First-principles data

formula & space group & system & functional & remark & result \\
\hline
(001)Si/SiO$_2$ structure (model no. 2) & - & Si atom (bonded to 1 O at 1.65 Å and 3 Si at 2.33 to 2.50 Å; 2.5 Å from the defect's centre; 2.4 Å into the Si from the interface) at interstitial H (charge -1; at the interface) in a stack & HSE06 ΔSCF & atoms' shifts narrowly missed their lab check; one small model of the interface; the frozen core made Si's shifts 12% too large in test molecules & ΔE$_B$(Si 2p) referenced to the mean E$_B$ inside the Si without the defect -0.27 eV \\
diamond cubic Si & #227 & substitutional Te impurity, charge +2, atom: Si with 3 Si at 2.35 Å and 1 Te at 2.62 Å, 2.6 Å from the defect & PBEsol ΔSCF on r2SCAN geometries & such values missed their lab check; one k-point can split like atoms by about 0.3 eV; the frozen core may make Si's shifts 10 to 20% too large; less sure, as charge may have moved towards the hole & Si 2p core-level binding energy shift from the defect-free crystal 1.18 eV \\
4H-SiC & - & C vacancy adjacent to an As dopant on a Si site, 4H polytype, charge -1, on the C site with 4 Si at 1.89 Å and the Si site with 4 C at 1.89 to 1.90 Å, atom: Si with 3 C at 1.93 to 2.08 Å and 2 Si at 2.56 Å, 1.5 Å from the defect & PBEsol ΔSCF on r2SCAN geometries & such values missed their lab check; the frozen core may make Si's shifts 10 to 20% too large & Si 2p binding energy shift with respect to the corresponding site in the pristine bulk -0.71 eV; Si 2p core-level binding energy shift relative to the average over Si sites in the perfect crystal -0.69 eV \\
all-amorphous HfO$_2$-on-SiO$_2$ stack & - & Si atom (bonded to 1 H at 1.46 Å and 3 O at 1.61 to 1.65 Å; bonded to the added H; 1.8 Å into the amorphous SiO2 from the interface) at interstitial H (charge -1; 3.0 Å into the amorphous SiO2 from the interface) in a stack & HSE06 ΔSCF & atoms' shifts narrowly missed their lab check; one small model of the interface; includes a wider rearrangement of the stack; the frozen core made Si's shifts 12% too large in test molecules & defect-induced shift in the Si 2p binding energy of the same atom -1.04 eV \\
polar-oriented Al$_{0.25}$Ga$_{0.75}$N with Si$_3$N$_4$ overlayers & - & Si atom (bonded to 3 N at 1.71 to 1.74 Å and 1 Si at 2.41 Å; 2.0 Å from the defect's centre; 0.7 Å into the amorphous Si3N4 from the interface at the N face (000-1) of Al0.25Ga0.75N) at an N vacancy (charge -1; 1.4 Å into the amorphous Si3N4 from the interface at the N face (000-1) of Al0.25Ga0.75N) in a stack & HSE06 ΔSCF & atoms' shifts narrowly missed their lab check; one small model of the interface; the frozen core made Si's shifts 12% too large in test molecules & defect-induced shift in the Si 2p binding energy of the same atom -1.46 eV \\
HfO2/SiO2 on Si(001) & - & Si atom (bonded to 2 O at 1.64 to 1.66 Å and 2 Si at 2.30 to 2.33 Å; bonded to the added O; 0.7 Å into the Si from the Si/SiO2 interface at the channel's upper face) at a Si dangling bond (backed by two Si and one O) with added OH (charge 0; 0.2 Å into the amorphous SiO2 from the Si/SiO2 interface at the channel's upper face) in a stack & PBEsol ΔSCF on HSE06 geometries & atoms' shifts narrowly missed their lab check; one small model of the interface; the frozen core made Si's shifts 12% too large in test molecules & ΔE$_B$(Si 2p) referenced to the mean E$_B$ inside the Si without the defect 1.32 eV; initial-state contribution to the Si 2p core-level shift relative to the mean line position inside the defect-free Si 0.61 eV; Si 2p BE shift due to core-hole screening, relative to the mean line inside the Si in the absence of the defect 0.71 eV \\
SiO$_2$ on Si$_{0.75}$Ge$_{0.25}$(110) biaxially strained to the Si lattice constant & - & Si atom (bonded to 4 O at 1.61 to 1.63 Å; 4.9 Å from the defect's centre; 5.0 Å into the amorphous SiO2 from the interface) at a Si dangling bond (backed by three O) (charge 0; spin moment 1 μB; 4.3 Å into the amorphous SiO2 from the interface) in a stack & HSE06 ΔSCF & atoms' shifts narrowly missed their lab check; one small model of the interface; the mean of any spin-split line; the frozen core made Si's shifts 12% too large in test molecules; includes this model's interface dipole & ΔE$_B$(Si 2p) with respect to the mean E$_B$ inside the Si$_{0.75}$Ge$_{0.25}$ without the defect 3.95 eV \\
SiO$_2$ on the Si$_3$N$_4$ substrate & - & Si atom (bonded to 4 O at 1.61 to 1.63 Å; 1.7 Å into the amorphous SiO2 from the interface) in a stack & HSE06 ΔSCF & atoms' shifts narrowly missed their lab check; one small model of the interface; the frozen core made Si's shifts 12% too large in test molecules; includes this model's interface dipole & Si 2p core-level shift with respect to the mean binding energy in the a-Si$_3$N$_4$ interior 1.46 eV \\